Computed values

When fcc cobalt is calculated with DFT-r2SCAN, the K0 is 213 GPa. In experiments on it, the bulk modulus is 187 GPa (fcc).
We ran r2SCAN+rVV10 with HSE06 band edges on CaSb2O6(10-12) on BaSe(100) and found that its valence-band edge of the film above that of the substrate is -3.21 eV and its conduction-band edge of the film above that of the substrate is -1.07 eV.
When RbNdSe2(10-14) on Te3SeO8(001) is calculated with r2SCAN+rVV10 with HSE06 band edges (remark: 4f levels left out), the valence-band edge of the film above that of the substrate is 1.93 eV and the conduction-band edge of the film above that of the substrate is 0.524 eV.
When dihafnium sulfide (space group P63/mmc) is calculated with DFT-r2SCAN, the −ΔE for reaction with Mg(s) is 0.00 eV per Mg atom and the first-stage gravimetric Mg uptake capacity is 0.0 %.
When Pt(111) on Zr-ended CaZrO3(010) (orthorhombic perovskite structure) is calculated with r2SCAN+rVV10, the interfacial distance is 2.12 Å.
We ran r2SCAN+rVV10 on the RhSi(100)/IrO2(110) interface and found that its work of separation (WoS) is 2.57 J/m^2, its minimum atom–atom distance between film and substrate is 1.70 Å and its junction contact potential is -1.41 eV.
We ran r2SCAN+rVV10 with HSE06 band edges on Fm-3m Pt(100) on Fm-3m BaO(100) (remark: this method failed a lab check: a barrier's change between two metals on one substrate) and found that its barrier height ΦBn is 0.873 eV and its barrier height ΦBp is 2.35 eV.
When the Al(111)/NdMg2(111) interface is calculated with r2SCAN+rVV10, the work of separation (WoS) is 2.05 J/m^2, the minimum atom–atom distance between film and substrate is 2.80 Å and the junction contact potential is 0.831 eV.